Computed values

MoAg2K8S8 in P2/c by HSE06 → theoretical band gap 1.27 eV
PdB3 in C2/m by r2SCAN → energy of formation 0.19 eV/atom